DFT results

LDA gives Va(Nb) (q = 0) (8-fold site) in tetragonal Nb8V (space group I4/mmm, #139) (27-atom host supercell) a near-Fermi-level density of states (DOS, window half-width ≈ 0.4 eV) of 1.365 states/eV per atom. r²SCAN predicts that the (100) surface of GdAu2Si2 (space group I4/mmm) (8.5 Å film) has a near-Fermi-level density of states (DOS, window half-width ≈ 0.2 eV) of 0.400 states/eV per atom, a spin polarization near the Fermi level of 30.50 % and a max. atomic spin moment ms of 7.266 μ_B. HSEsol gives Co(Ni) in tetragonal Fe2PtNiN (space group P4/mmm, #123) (1/6 substitution) a net magnetic moment of the simulation cell (spin only) of 41.3 μ_B and a max. atomic spin moment ms of 3.229 μ_B. PBEsol gives the (110) tetragonal VWSn surface (space group I4/mmm, #139) (film thickness 8.9 Å) a mean NN distance of 2.608 Å, a geometric slab thickness excluding atomic radii of 7.382 Å and a shortest nearest-neighbor distance of 2.526 Å. WC predicts that chernovite (YAsO4) has an electron effective mass m* of 0.46 m_0. TPSS predicts that the (11-20) trigonal Zn3S2Se surface (space group P3m1, #156) (film thickness 5.8 Å) has an electron affinity (EA) of 3.46 eV. rev-vdW-DF2 predicts that an ultrathin sheet of monoclinic ordered HfS1.5Te0.5 (space group Pm, #6) (2 layers thick) has an energy of cleavage of 0.32 J/m2. HSE06 gives Re substituting for Si in α-quartz SiO2 (space group P3221) (1 in 9) a cell parameter along the c axis of 5.697 Å, an average distance from the dopant site to its 4 nearest neighbors of 1.870 Å and a ΔV_atom/V_atom of 4.745 %. r²SCAN predicts that Al substituting for Pt in Ca2PtSi (space group R3m) (1 in 7) (remark: doubtful) has a substitution energy of 1.83 eV. r²SCAN gives the (100) orthorhombic BeGeN2 surface (space group Pna21, #33) (film thickness 5.1 Å) an electron affinity (EA) of 3.31 eV. HSE06 gives the (101) surface of Cr3B2 (space group P4/mbm) (8.9 Å film) a near-Fermi-level density of states (DOS, window half-width ≈ 0.2 eV) of 0.417 states/eV per atom. DD-r²SCANH predicts that monoclinic HgZn2Se3 (space group Cc, #9) has a calculated largest gap near EF of 1.632 eV and a calculated HOMO-LUMO energy gap ΔEHL of 1.632 eV.